| Compound | System | Functional | Remark | Result |
|---|---|---|---|---|
| gas-phase dissociative electron attachment e⁻ + Ta(O)H(OiPr)2 → Ta(O)H(OiPr) + OiPr⁻ | - | B2GP-PLYP-D3(BJ)//ωB97X-D3(BJ) | not checked against measurements | thermodynamic threshold energy at 0 K 3.81 eV |
| gas-phase reaction C6H5NH2 + SiF(OSiH3)3 → HF + Si(OSiH3)3(NHC6H5) | second reactant: a molecular model of a fluoride; surface modeled: silica | ωB97X-D3(BJ) | - | S(TS) − S(separated reactants) at 298 K and 1 bar on the singlet spin surface -225.7 J/(mol K); vibrational zero-point component of Δ‡H on the singlet PES referenced to the separated reactants 8.1 kJ mol⁻¹ |
| Cu on Se's site in free-standing monolayer 2H-MoSe2 | - | HSE06 hybrid DFT | such values missed their lab check | E(+1/0) - E_VBM 0.54 eV; donor ionization energy (+1/0) 1.43 eV; defect level ε(+1/0) with respect to the vacuum level -5.18 eV; acceptor ionization energy (0/-1) 1.37 eV; E_CBM - E(0/-1) 0.60 eV; defect level ε(0/-1) with respect to the vacuum level -4.35 eV |
| amorphous SiO2 with 4.1 F per nm² | reaction Si* + F* + CH3OH(g) → Si(OCH3)* + HF(g) at a top Si atom (originally bonded to 3 O and 1 F), 1.45 nm² cell | HSE06-D3(BJ)//r2SCAN+rVV10 | not checked against measurements; one patch of a glass that a learned potential made | ligand uptake energy (negative = exothermic) 0.27 eV |